Computed values

SrPdO₃ (P6₃cm) by r2SCAN+rVV10 => formation energy -1.7 eV per atom
Gd₇GaNbV₇O₃₂ (Cm) by HSE06 => formation energy -3.0 eV per atom
Ca2PtAsTe (P63/mmc) by r²SCAN => formation energy -1.4 eV per atom
K₂Sc₆Se₆S₃ (P6₃/mcm) by r²SCAN => formation energy -2.0 eV per atom
Ga₂AlAs₃ (Pmn2₁) by r2SCAN+rVV10 => formation energy -0.5 eV per atom
RuV26N27 (P-6m2) by r²SCAN => formation energy -1.3 eV per atom
LiTiAl6 (P4/mmm) by r²SCAN => formation energy -0.2 eV per atom
Gd₂MgZrO₆ (Ibca) by HSE06 => formation energy -3.3 eV per atom
Al₃SbO₇ (P1̄) by r²SCAN => formation energy -2.7 eV per atom
RhGeP (Pmn21) by r²SCAN => formation energy -0.5 eV per atom
GaAl2N3 (I-4m2) by r²SCAN => formation energy -1.3 eV per atom
LaPa₃C₄ (P4/mmm) by r2SCAN+rVV10 => formation energy -0.4 eV per atom